Crystal  Space group  System  Method  Result
Pd8Ag  I4/mmm  biaxially strained by +3.6% in the (001) plane  DFT-LDA  density of states within about 0.2 eV of the Fermi level 1.861 states/eV per atom
Mg3Sc2Co2  C2/m  -2.4% axial strain along [001] at fixed cross-section  GGA-PBEsol  density of states within about 0.2 eV of the Fermi level 0.698 states/eV per atom; energy relative to the unstrained cell 3.134 meV/atom; uniaxial stress, positive in tension -2.308 GPa
VPd6In  P4/mmm  10 GPa  r2SCAN+D3(BJ)  density of states within about 0.2 eV of the Fermi level 0.567 states/eV per atom; spin polarisation near the Fermi level 41.57 %; largest spin moment on one atom 1.307 μB
ScTaBi  I4/mmm  -  r²SCAN  density of states within about 0.2 eV of the Fermi level 0.632 states/eV per atom
TiTaRe3  Fmm2  biaxially strained by -2.4% in the (001) plane  r²SCAN  density of states within about 0.2 eV of the Fermi level 0.548 states/eV per atom; energy relative to the unstrained cell 28.10 meV/atom; mean in-plane stress, positive in tension -12.51 GPa
TaTi2SiC4  P3m1  -4.5% biaxial strain in the (10-10) plane  AM05  density of states within about 0.2 eV of the Fermi level 0.267 states/eV per atom
Fe5Zn  P4/mmm  -  GGA-PBEsol  density of states within about 0.2 eV of the Fermi level 0.960 states/eV per atom; spin polarisation near the Fermi level -3.70 %; largest spin moment on one atom 2.269 μB; magnetocrystalline anisotropy (positive for an easy axis) 0.017 meV/atom; magnetocrystalline anisotropy per volume (positive for an easy axis) 0.246 MJ/m³; orbital moment of the most magnetic element 0.051 μB
Au8Li  I4/mmm  on the lattice of Pt8Li  r2SCAN+rVV10  density of states within about 0.2 eV of the Fermi level 0.229 states/eV per atom
Zr5Se4  I4/m  +2% axial strain along [110] at fixed cross-section  r²SCAN  density of states within about 0.2 eV of the Fermi level 0.639 states/eV per atom; energy relative to the unstrained cell 3.255 meV/atom; uniaxial stress, positive in tension 2.269 GPa
TiAu4  I4/m  +1.5% uniaxial strain parallel to [100]  MS-B86bl  density of states within about 0.2 eV of the Fermi level 0.571 states/eV per atom
HfZrB2  P4/mmm  on the lattice of HfZrC2  vdW-DF-C09  density of states within about 0.2 eV of the Fermi level 0.501 states/eV per atom; mean Fermi velocity 7.072 10⁵ m/s
Ni3Se2  Cmcm  -  SOGGA  density of states within about 0.2 eV of the Fermi level 0.761 states/eV per atom